DFT results

According to DD-PBE0 on HSE06 geometries, B on Al's site next to Si on Al's site in wurtzite AlN [P63mc] (charge 0, spin 1/2, about C1 symmetry, nucleus: Al with 4 N at 1.88 to 1.94 Å and 1 B at 2.46 Å, 2.46 Å from the atom with the most spin) (remark: the isotropic part lacks core polarization) has a ²⁷Al Fermi contact coupling A_iso of -10.1 MHz and a ²⁷Al dipolar hyperfine coupling b (A_∥ = a_iso + 2b) of 6.37 MHz. At the DD-PBE0 on HSE06 geometries level, the yttrium-yttrium pair (Y_Al–Y_Al) in α-Al2O3 (charge -1, spin 1/2, about C1 symmetry, nucleus: Al with 6 O at 1.79 to 2.05 Å, 4.91 Å from the atom with the most spin) (remark: the isotropic part lacks core polarization) shows a ²⁷Al Fermi contact coupling A_iso of 45.0 MHz and a ²⁷Al dipolar hyperfine coupling b (A_∥ = a_iso + 2b) of 1.97 MHz.